Computed values

ordered ZrSe$_{0.5}$Te$_{1.5}$ (space group Pm, No. 6) by HSE06+D3(BJ) → calculated bandgap energy 0.0 eV
Li2TlAsI6, (11-20) film, about 11 Å thick (on the ordered crystal's own axes), with Cl for the outermost I by HSE12 (remark: doubtful: a label or description may not fit the structure that was computed) → calculated bandgap energy 2.7 eV